Simulation summary

| Formula | Space group | Functional | Result |
|---|---|---|---|
| orthorhombic BiVO₄ (bismuth vanadate) | Cmcm | r²SCAN | V–O nearest-neighbor distance 1.67 Å; Bi–O nearest-neighbor distance 2.32 Å |
| monoclinic AsHgNa₃ | P2₁/m | r2SCAN+rVV10 | Na–As nearest-neighbor distance 2.95 Å; Na–Hg nearest-neighbor distance 2.98 Å |
| orthorhombic AuIrLa₃ | Pnma | r²SCAN | La–Ir nearest-neighbor distance 2.75 Å; La–Au nearest-neighbor distance 3.17 Å |
| orthorhombic GeNiPt₂ | Fmmm | r²SCAN | Ni–Ge nearest-neighbor distance 2.38 Å; Pt–Ge nearest-neighbor distance 2.54 Å |
| rhombohedral AsBa₂I | R3̄m | r2SCAN+rVV10 | Ba–As nearest-neighbor distance 3.25 Å; Ba–I nearest-neighbor distance 3.69 Å |
| trigonal CsFeO₆Os | P312 | r2SCAN+U | Os–O nearest-neighbor distance 1.85 Å; Fe–O nearest-neighbor distance 2.01 Å; Cs–O nearest-neighbor distance 3.06 Å |
| tetragonal FeHf₂Ni₉ | P4/mmm | r²SCAN | Fe–Ni nearest-neighbor distance 2.47 Å; shortest Ni–Ni bond length 2.47 Å; Hf–Ni nearest-neighbor distance 2.58 Å |
| tetragonal CIrRu₂Sc | P4/mmm | r²SCAN | Ir–C nearest-neighbor distance 2.01 Å; Ru–C nearest-neighbor distance 2.04 Å; Sc–Ru nearest-neighbor distance 2.87 Å |
| tetragonal AuBa₂MgPt | P4/nmm | r²SCAN | Mg–Au nearest-neighbor distance 2.77 Å; Ba–Pt nearest-neighbor distance 3.04 Å |
| Ag3TiF7 | R3m | r²SCAN | Ti–F nearest-neighbor distance 1.92 Å; Ag–F nearest-neighbor distance 2.37 Å |
| Cr4P3 | C2/m | r²SCAN | Cr–P nearest-neighbor distance 2.30 Å |
| monoclinic Cl₆InK₂Na | P2₁/c | r2SCAN+rVV10 | In–Cl nearest-neighbor distance 2.52 Å; Na–Cl nearest-neighbor distance 2.72 Å; K–Cl nearest-neighbor distance 3.11 Å |